O7STe2 in Pmn21, No. 31 by r2SCAN+rVV10 => O 2p PDOS per atom integrated over occupied states 4.9, DOS-weighted average of E − E_VBM over occupied O 2p states -3.17 eV
Co3Ga5Zr2 in Ibam, No. 72 by r2SCAN meta-GGA => Zr 4d PDOS per atom integrated over occupied states 3.0, band center ε_4d − E_F of occupied Zr states -2.34 eV, Co 3d PDOS per atom integrated over occupied states 7.9, band center ε_3d − E_F of occupied Co states -1.89 eV, Ga 4s PDOS per atom integrated over occupied states 1.1, band center ε_4s − E_F of occupied Ga states -6.99 eV
HI2Na in Pnma, No. 62 by r2SCAN+rVV10 => H 1s PDOS per atom integrated over occupied states 0.8, DOS-weighted average of E − E_VBM over occupied H 1s states -5.26 eV, I 5p PDOS per atom integrated over occupied states 5.4, DOS-weighted average of E − E_VBM over occupied I 5p states -1.10 eV
Ca3Sn4Zn2 in C2/m, No. 12 by r2SCAN meta-GGA => Zn 3d PDOS per atom integrated over occupied states 10, band center ε_3d − E_F of occupied Zn states -7.91 eV, Sn 5s PDOS per atom integrated over occupied states 1.6, band center ε_5s − E_F of occupied Sn states -7.58 eV, Sn 5p PDOS per atom integrated over occupied states 3.6, band center ε_5p − E_F of occupied Sn states -2.55 eV
K3InNp2O9 in P-3m1 by r2SCAN+U => K 3p PDOS per atom integrated over occupied states 6.0, DOS-weighted average of E − E_VBM over occupied K 3p states -11.54 eV, In 5s PDOS per atom integrated over occupied states 0.6, DOS-weighted average of E − E_VBM over occupied In 5s states -5.45 eV, In 5p PDOS per atom integrated over occupied states 0.7, DOS-weighted average of E − E_VBM over occupied In 5p states -3.13 eV
AgCa5 in C2/m, No. 12 by r2SCAN meta-GGA => Ag 4d PDOS per atom integrated over occupied states 9.9, band center ε_4d − E_F of occupied Ag states -4.94 eV
AuBiCa4O in I4mm, No. 107 by r2SCAN+rVV10 => O 2p PDOS per atom integrated over occupied states 5.4, band center ε_2p − E_F of occupied O states -4.50 eV
LaNbSi3 in P63/mmc, No. 194 by r2SCAN meta-GGA => Si 3p PDOS per atom integrated over occupied states 2.7, band center ε_3p − E_F of occupied Si states -3.21 eV
CoScSn2 in Cmcm, No. 63 by r2SCAN meta-GGA => Sc 3d PDOS per atom integrated over occupied states 1.9, band center ε_3d − E_F of occupied Sc states -2.11 eV, Co 3d PDOS per atom integrated over occupied states 8.1, band center ε_3d − E_F of occupied Co states -1.66 eV, Sn 5s PDOS per atom integrated over occupied states 1.4, band center ε_5s − E_F of occupied Sn states -8.14 eV
AlIrMgPd in F-43m, No. 216 by r2SCAN meta-GGA => Ir 5d PDOS per atom integrated over occupied states 8.4, band center ε_5d − E_F of occupied Ir states -2.91 eV, Pd 4d PDOS per atom integrated over occupied states 9.4, band center ε_4d − E_F of occupied Pd states -3.97 eV, Al 3p PDOS per atom integrated over occupied states 2.4, band center ε_3p − E_F of occupied Al states -4.18 eV
AgInS2 in R-3m by r2SCAN meta-GGA => Ag 4d PDOS per atom integrated over occupied states 9.8, DOS-weighted average of E − E_VBM over occupied Ag 4d states -3.10 eV, In 5s PDOS per atom integrated over occupied states 0.9, DOS-weighted average of E − E_VBM over occupied In 5s states -5.86 eV, In 5p PDOS per atom integrated over occupied states 1.6, S 3p PDOS per atom integrated over occupied states 4.7
Cu2MnS4Zn in I-42m, No. 121 by r2SCAN meta-GGA => Cu 3d PDOS per atom integrated over occupied states 9.6, band center ε_3d − E_F of occupied Cu states -2.36 eV, Zn 3d PDOS per atom integrated over occupied states 10, band center ε_3d − E_F of occupied Zn states -6.75 eV, Mn 3d PDOS per atom integrated over occupied states 5.3, band center ε_3d − E_F of occupied Mn states -2.85 eV
CNSiTi3 in P-3m1, No. 164 by r2SCAN meta-GGA => Ti 3d PDOS per atom integrated over occupied states 2.8, band center ε_3d − E_F of occupied Ti states -3.05 eV, Si 3p PDOS per atom integrated over occupied states 2.9, band center ε_3p − E_F of occupied Si states -3.49 eV, C 2p PDOS per atom integrated over occupied states 3.3, band center ε_2p − E_F of occupied C states -3.45 eV
GeMg2Rh in P63/mmc, No. 194 by r2SCAN meta-GGA => Rh 4d PDOS per atom integrated over occupied states 8.7, band center ε_4d − E_F of occupied Rh states -2.64 eV, Ge 4s PDOS per atom integrated over occupied states 1.6, band center ε_4s − E_F of occupied Ge states -9.06 eV, Ge 4p PDOS per atom integrated over occupied states 3.5, band center ε_4p − E_F of occupied Ge states -3.26 eV
Be2H8NaRb3 in P-3m1, No. 164 by r2SCAN meta-GGA => Rb 4p PDOS per atom integrated over occupied states 6.0, DOS-weighted average of E − E_VBM over occupied Rb 4p states -9.60 eV, H 1s PDOS per atom integrated over occupied states 1.2, DOS-weighted average of E − E_VBM over occupied H 1s states -1.26 eV
NbV4Ru5 in P4/mmm by r2SCAN meta-GGA => Nb 4d PDOS per atom integrated over occupied states 4.1, band center ε_4d − E_F of occupied Nb states -2.26 eV, V 3d PDOS per atom integrated over occupied states 3.8, band center ε_3d − E_F of occupied V states -2.93 eV, Ru 4d PDOS per atom integrated over occupied states 7.3, band center ε_4d − E_F of occupied Ru states -3.47 eV